DFT results

Calculations on a free-standing 2D crystal of zirconium trisulphide with hybrid DFT (HSE06) yield a valence band maximum below the vacuum level of 6.66 eV.
With rVV10, we obtain for a sheet of TiMoSe4 (Cm) (4 layers) a cleaving energy of 0.51 J m-2.
With AM05, we obtain for a (010) slab of ordered In$_{0.8}$Ga$_{0.2}$P$_{0.8}$As$_{0.2}$ (Imm2) (6.2 Å thick film) (remark: doubtful: it includes the strain energy of another functional's geometry) a γ$_{surf}$ of 0.66 J m-2.
Calculations on BaIrPtS$_6$ (P312) with SCAN yield a theoretical band-gap energy of 0.00 eV.
With PET-MAD-S 1.6 (machine-learned potential), we obtain for MgNbRuAl (F-43m) a lowest q = 0 optical phonon frequency ν$_{opt}$ (minus sign if imaginary) of 171.3 1/cm.
Calculations on a (110) slab of FeCo$_3$Ge (Cmcm) (7.6 Å thick film) with DFT (r2SCAN) yield a density of states within about 0.2 eV of the Fermi energy of 0.543 states/eV per atom, a spin polarization P close to the Fermi level of -39.13 % and a maximum site-projected spin moment of 3.204 μ_B.
With MN15-L, we obtain for Cu$_2$Al$_3$ (P$\bar{3}$m1) a density of states within about 0.4 eV of the Fermi energy of 0.232 states/eV per atom.
Calculations on a sheet of Pd2GeO6 (C2/m) (1 layer) with r2SCAN+D3(BJ) yield an electron affinity (EA) of 6.37 eV.
Calculations on a (100) slab of W$_2$NiP$_3$ (C2/m) (6.1 Å thick film) with hybrid DFT (HSE06) yield a workfunction of 4.65 eV.
Calculations on the (100) surface of LaPt2ZnSi (P4/nmm) (6.3 Å film) with DFT (r2SCAN) yield a density of states within about 0.2 eV of the Fermi energy of 0.458 states/eV per atom.
Calculations on a neutral Hf vacancy (site 2 of 4) in Hf4NbC2N3 (Cm) (30-atom cell) with DFT (r2SCAN) yield a density of states within about 0.4 eV of the Fermi energy of 0.224 states/eV per atom.
With DFT (LDA), we obtain for a tellurium substitutional on antimony (site 1 of 3) in ordered Ga$_{0.8}$Al$_{0.2}$Sb (I$\bar{4}$m2) (substituted fraction x = 1/15) a theoretical gap between the highest occupied and lowest unoccupied levels of 0.000 eV.
With hybrid DFT (HSE06), we obtain for LaB$_4$C$_4$ (P$\bar{6}$m2) a density of states within about 0.4 eV of the Fermi energy of 0.279 states/eV per atom.
With DFT (r2SCAN), we obtain for the (110) surface of NbAlC (P4/nmm) (6.6 Å film) a workfunction of 3.84 eV.
Calculations on a (100) slab of Pd$_5$Au (Cmmm) (7.8 Å thick film) with DFT (r2SCAN) yield a workfunction of 5.18 eV.
Calculations on a (110) slab of Ti$_2$FeIr (P4/mmm) (6.3 Å thick film) with DFT (r2SCAN) (remark: doubtful) yield a workfunction of 4.40 eV.
Calculations on a neutral arsenic vacancy defect (site 4 of 4) in ordered Ga$_{0.4}$Al$_{0.6}$P$_{0.2}$As$_{0.8}$ (R3m) (supercell size: 70 atoms) with CAM-B3LYP yield a theoretical gap between the highest occupied and lowest unoccupied levels of 2.983 eV, a net spin magnetization integrated over the cell of 1 μ_B and a maximum site-projected spin moment of 0.230 μ_B.
Calculations on a chromium substitutional on cadmium in cadmium diarsenide (I4$_1$22) (substituted fraction x = 1/16) with MACE-MPA-0 (machine-learned potential) yield a substitution energy of 1.13 eV.
Calculations on a (100) slab of MgZn$_2$S$_2$Se (Imm2) (11.7 Å thick film) with r2SCAN+D3(BJ)-ATM yield a valence band maximum below the vacuum level of 6.19 eV.
With N12, we obtain for a (100) slab of La$_2$Ni$_4$P$_3$ (I$\bar{4}$m2) (7.9 Å thick film) a workfunction of 3.37 eV.
Calculations on a neutral selenium vacancy defect (site 3 of 3) in ordered NbS$_{0.5}$Se$_{1.5}$ (P$\bar{6}$m2) (supercell size: 36 atoms) with r2SCAN+D3(BJ) yield a density of states within about 0.4 eV of the Fermi energy of 0.685 states/eV per atom.
With hybrid DFT (HSE06), we obtain for CsLiZrF$_6$ (P312) a theoretical largest energy gap near the Fermi level of 9.091 eV and a theoretical gap between the highest occupied and lowest unoccupied levels of 9.091 eV.
Calculations on a (11$\bar{2}$0) slab of ordered ScTe$_{0.5}$Se$_{0.5}$ (P$\bar{6}$m2) (5.8 Å thick film) with hybrid DFT (HSE06) yield a density of states within about 0.2 eV of the Fermi energy of 0.396 states/eV per atom.
Calculations on cupric tungstate (P2$_1$/c) with DFT (r2SCAN) (remark: not the ground state) yield a net spin moment of 0.17 μB per atom.